First-principles data

Formula	Space group	System	Method	Result
SmNi2Si2	I4/mmm	-	r2SCAN+SOC	DOS within ~0.2 eV of EF 0.974 states/eV per atom; highest spin moment of any atom 5.158 μB; largest absolute orbital contribution to an atom's magnetic moment 0.668 μB
GeSiC	Cm	-	hybrid DFT (HSE06)	DOS within ~0.2 eV of EF 0.055 states/eV per atom
CdSn4Te5	I4/m	-	DFT (r2SCAN)	DOS within ~0.2 eV of EF 0.104 states/eV per atom
Ta3NbMn2(101) slab	P4/mmm	11.7 Å film	DFT (r2SCAN)	DOS within ~0.2 eV of EF 0.816 states/eV per atom